When the N-for-O substitution in amorphous In-Zn oxide with 1 In to every 2 Zn (relative to half a molecule each of N2 and O2, electron chemical potential at the CBM, O site with original nearest neighbours Zn at 2.02, 2.04 Å and In at 2.09, 2.16 Å) is calculated with HISS (remark: a learned potential made the glass; not checked against measurements, and a related check on crystals missed; one site in one model), the charged-state formation energy (q = +1) is 5.82 eV and the charged-state formation energy (q = -1) is 4.16 eV.